| Formula | Space group | Case | Functional | Remark | Result |
|---|---|---|---|---|---|
| Sr2Mg5Si3 | P4mm | neutral Si-on-Mg antisite (8-fold site), 30-atom cell | DFT-PBEsol | - | electronic density of states near the Fermi level (within about 0.4 eV) 0.313 states/eV per atom |
| Sc2WBiO8 | #65 | (0 1 0) slab, film thickness 3.4 Å | DFT-r2SCAN | - | surface formation energy 1.0 J/m^2 |
| Sc3Cu2Ga9 | Immm | neutral Cu interstitial, 42-atom cell, from the pure elements | DFT-HSE06 | doubtful: it includes the strain energy of another functional's geometry | defect formation energy 1.4 eV |
| IrRhNiAl3 | #156 | Zn_Al defect (next to 3 Ir, 2 Ni and 3 Rh), 1/18 substitution | DFT-HSE06 | doubtful | substitution energy E_sub 1.0 eV |
| Cd2Zn2S3Te | #160 | (11-20) slab, film thickness 4.0 Å | WC | - | E_vac − E_VBM 6.0 eV |
| LuVO3 | #62 | (1 0 0) slab, film thickness 11.1 Å | DFT-HSE06 | - | E_vac − E_VBM 4.9 eV |
| SrAu2Zn2 | #139 | (1 0 0) slab, film thickness 8.4 Å | DFT-PBEsol | - | electron work function 3.7 eV |
| PdNiCu | I4mm | (110) surface, 3.7 Å film | PBEsol+DMFT | - | largest local d moment surviving at long times in the paramagnet 0.880 μ_B; max. instantaneous d moment 1.039 μ_B |